Ba2Mn2OSe2F2 [I4/mmm]; r²SCAN; dω/dP of the highest-frequency phonon 9.9 cm-1/GPa; γ$_i$ of the highest-frequency mode 1.72; minimum mode Grüneisen parameter for frequencies at or above 50 cm-1 0.11; bulk modulus B 62 GPa